Calculated properties

Task: estimate the DFT-r2SCAN result for MnP-type NiSi (space group Pnma).
Answer: mean density of states in a window of roughly ±0.2 eV centred on EF 0.241 states/eV per atom